First-principles data

Pb2SSe [P-4m2]
functional: DFT (LDA)
formation energy: -0.24 eV/atom

Pd3Rb2S4 [Fddd, #70]
functional: DFT-PBEsol
formation energy: -0.77 eV/atom

Al2Nb3Ti3C4 [P-3m1, #164]
functional: RPBE
remark: doubtful: it includes the strain energy of another functional's geometry
formation energy: -0.73 eV/atom

InSbTe3, sheet
functional: DFT-PBE
formation energy: -0.18 eV/atom

AgInCu [I4mm, #107]
functional: DFT (LDA)
formation energy: 0.02 eV/atom

RuLuB [P-62m, #189]
functional: DFT (r2SCAN)
remark: doubtful: it includes the strain energy of another functional's geometry
formation energy: -0.46 eV/atom

TaVO4 [Pnc2, #30]
functional: DFT-PBE
remark: doubtful: it includes the strain energy of another functional's geometry
formation energy: -2.73 eV/atom

Ca3AsF3 [Pm-3m, #221]
functional: DFT-PBEsol
formation energy: -2.57 eV/atom

BiCuAu [P4/nmm, #129]
functional: PET-OMat-S (machine-learned potential)
remark: doubtful: it relaxed to a cell whose proportions differ from the given one's by over 8%
formation energy: 0.06 eV/atom

ZnCdMgS3 [P3m1, #156]
functional: MACE-MPA-0+D3(BJ) (machine-learned potential)
formation energy: -1.00 eV/atom

NbZrSr2O6 [P4/mmm, #123]
functional: DFT-PBE
formation energy: -3.01 eV/atom

NaAgSe [P4/nmm]
functional: revPBE
formation energy: -0.67 eV/atom